Calculated properties

Sn3Si2C3 in No. 38 by DFT (PBE) → first-shell Si bond distance (max.) 2.700 Å
nickel monosilicide in No. 59, -3% uniaxial strain along [001] by r2SCAN meta-GGA → first-shell Si bond distance (max.) 2.632 Å, mean transverse strain ε_trans 1.002 %
ordered Sn0.4Ge0.3Si0.3 in No. 44, +1.5% uniaxial strain along [001] by DFT (PBE) → first-shell Si bond distance (max.) 2.631 Å, mean transverse strain ε_trans -0.424 %
Ge4Si in Imma, -3% biaxial strain in the (001) plane by DFT (PBEsol) → first-shell Si bond distance (max.) 2.383 Å, perpendicular strain ε_⊥ along the (001) normal 2.278 %
orthorhombic tridymite (silica) in No. 20, -0.8% biaxial strain in the (100) plane by DFT (PBEsol) → first-shell Si bond distance (max.) 1.622 Å, perpendicular strain ε_⊥ along the (100) normal -0.478 %
TiSi2O6 in No. 5, +1.6% biaxial strain in the (001) plane by DFT (PBEsol) → first-shell Si bond distance (max.) 1.632 Å, perpendicular strain ε_⊥ along the (001) normal -0.377 %
GeSiO4 in C2, at 3 GPa by DFT (PBE) → first-shell Si bond distance (max.) 1.641 Å, volume change -10.27 %
NbTi3Si2Ge2 in No. 25, -0.8% biaxial strain in the (001) plane by r2SCAN meta-GGA → first-shell Si bond distance (max.) 2.980 Å, perpendicular strain ε_⊥ along the (001) normal 0.765 %